Computed values

Crystal	Symmetry	Case	Theory	Remark	Result
ordered Hf0.5Zr0.5O2	Pc, monoclinic	Au_Hf, net spin 0 μB at charge -1 and 1 μB at charge -2	r2SCAN + one-dimensional multiphonon theory with HSE06 coupling	the host also self-traps holes; other routes probably dominate; depends on where the coupling is taken; such values missed their lab check badly, and real capture can be far faster	direct multiphonon capture cross-section at 300 K (hole capture at charge -2) 2.5e-18 cm²
a-In-Ga-O (cation ratio In:Ga = 2:1)	-	O atom (neighbours In at 2.13 Å (which has 6 O), In at 2.13 Å (6 O), In at 2.14 Å (5 O), In at 2.45 Å (6 O)), defect-free, quenched sample 7, 1 eV broadening, energy scale calibrated to ZnO's measured peak	r2SCAN with half a core hole	such values missed their lab check; a learned potential made the glass	onset of the O K-edge absorption (where the cross-section reaches 0.25 Mb) 531.38 eV; centroid of the O K-edge absorption (over 528 to 548 eV) 538.45 eV; peak energy of the O K-edge absorption (1st of 3 peaks) 533.4 eV; peak energy of the O K-edge absorption (2nd of 3 peaks) 538.4 eV; peak energy of the O K-edge absorption (3rd of 3 peaks) 545.6 eV
interstitial K in amorphous Ru70Ta30	-	relaxed from the largest voids, mean over sites	DFT (r2SCAN)	this method missed its lab check; a learned potential made the glass; other atoms move most in some hops; single hops understate the barrier to diffusion	barrier of the easiest single hop 1.79 eV
cubic ordered In0.25Al0.75P	P-43m, cubic	Ru_i, an ordered alloy	DD-RSH-CAM	a lower state may be missing; this method missed its lab check on levels	emission width at 300 K (electron capture at charge +1) 0.29 eV
hexagonal Ti5Si3	P63/mcm, hexagonal	chromium diffusing by the vacancy mechanism, on Ti's site, paired with a vacancy of Ti, rich limits set by the pure elements or spontaneous vacancies, ignoring other compounds	DFT (r2SCAN)	this method missed its lab check; diffusion in real samples may be far faster	activation energy of diffusion with equilibrium vacancies (Ti-rich) 5.95 eV; activation energy of diffusion with equilibrium vacancies (Si-rich) 4.64 eV
amorphous In-Ga oxide (In:Ga = 1:2)	-	O atom (bonded to 3 Ga; 2.96 Å from the defect) at an O vacancy (charge 0; the missing O was bonded to 1 In and 2 Ga; nearest metals Ga at 1.5 Å, In at 1.9 Å, Ga at 2.4 Å, In at 3.2 Å and Ga at 3.6 Å)	DFT (r2SCAN)	not checked against measurements; a learned potential made the glass; with the core hole its sign may differ	initial-state O 1s binding-energy shift (relative to its element's mean in the defect-free film) -0.20 eV; initial-state O 1s binding-energy shift (relative to the same atom without the defect) -0.27 eV
H-terminated Ge(100)-(2×1) (one H per dimer atom)	-	adsorbed product of the step Ge-H* + SiH2(NEt2)2 → Ge-SiH2(NEt2)* + HNEt2, coverage 0.78 per nm²	r2SCAN on r2SCAN+rVV10 geometries	the product may have lower forms	shift of the vacuum level by the adsorbate (relative to the adsorbate-free surface) -0.36 eV
cubic BAs	-	nearest-neighbor V_B–H_i pair, charge 0, C3v symmetry, local vibrational mode: the 2nd highest of 2, a bend or wag of H across its bond to As, 2-fold degenerate, in a phonon gap	DFT (r2SCAN)	-	share of the mode's kinetic energy (on the defect's H) 0.70; share of the mode's kinetic energy (on a nearby B, the highest in share of 3 such) 0.07; share of the mode's kinetic energy (on a nearby B, the 2nd highest in share of 3 such) 0.07; share of the mode's kinetic energy (on a nearby B, the 3rd highest in share of 3 such) 0.07; share of the mode's kinetic energy (on an As 1.50 Å from the defect's H) 0.02